First-principles data

Within HSE06, an interstitial Ar atom in ceria (CeO2) [#225] (remark: the guest may have taken a host atom's site; this charge state isn't settled) is found to have a shortest Ar–O bond length, q = +2 of 2.54 Å.